DFT results

PdPt<sub>8</sub> in I4/mmm by r²SCAN => share of the equilibrium shape on {001} 0.7 %
Sn<sub>3</sub>Ge in P-4m2 by r2SCAN+rVV10 => share of the equilibrium shape on {001} 1.7 %
SnGe<sub>3</sub> in P-4m2 by r2SCAN+rVV10 => share of the equilibrium shape on {001} 0.1 %
MgIn<sub>2</sub>SnAs<sub>4</sub> in I-42m by r2SCAN+rVV10 => share of the equilibrium shape on {001} 0.9 %
Mg<sub>2</sub>Hg<sub>3</sub>Se<sub>5</sub> in I-4m2 by r2SCAN+rVV10 => share of the equilibrium shape on {001} 33.5 %
AgMg<sub>2</sub>InTe<sub>4</sub> in I-42m by r2SCAN+rVV10 => share of the equilibrium shape on {001} 1.9 %
BaPt<sub>2</sub>In<sub>2</sub> in I4/mmm by r2SCAN+rVV10 => share of the equilibrium shape on {001} 0.1 %
Hg<sub>4</sub>Se<sub>3</sub>S in P-4m2 by r2SCAN+rVV10 => share of the equilibrium shape on {001} 23.3 %
Ba<sub>2</sub>AgO<sub>2</sub>Br<sub>2</sub> in I4/mmm by r2SCAN+rVV10 => share of the equilibrium shape on {001} 57.1 %
CuHg<sub>2</sub>BS<sub>4</sub> in I-4 by r2SCAN+rVV10 => share of the equilibrium shape on {001} 0.0 %
Sr<sub>3</sub>Fe<sub>2</sub>O<sub>7</sub> in I4/mmm by r²SCAN => share of the equilibrium shape on {001} 44.1 %
ZnSnSb2 in I-42d by r2SCAN+rVV10 => share of the equilibrium shape on {001} 0.0 %
Ag2ZnSnS4 in I-42m by r2SCAN+rVV10 => share of the equilibrium shape on {001} 17.2 %
stannite-type Cu2HgSnTe4 by r2SCAN+rVV10 => share of the equilibrium shape on {001} 12.9 %
KAg2PS4 in I-42m by r2SCAN+rVV10 => share of the equilibrium shape on {001} 11.6 %
Ga3GeAs4 in I-42m by r2SCAN+rVV10 => share of the equilibrium shape on {001} 5.8 %